Calculated properties

Crystal & Symmetry & Functional & Elastic stiffness coefficient c33 [GPa] & Elastic stiffness coefficient c44 [GPa] & Poisson's ratio (Hill) & Speed of sound (longitudinal, polycrystalline) [km/s] & Transverse elastic wave velocity in the polycrystal [km/s] & ΘD (elastic) [K] \\
\hline
tetragonal Ge2MgPdSr & I-4m2, #119 & DFT (PBEsol) & 140.2 & 49.55 & 0.253 & 4.680 & 2.690 & 326.0 \\
hexagonal Sb2VZr6 & P-62m, #189 & r2SCAN meta-GGA & 142.1 & 73.95 & 0.342 & 4.800 & 2.352 & 281.3 \\